Task: estimate the PET-MAD-S 1.6 (machine-learned potential) result for V3Co in Pm-3n.
Answer: volume 12 Å³ per atom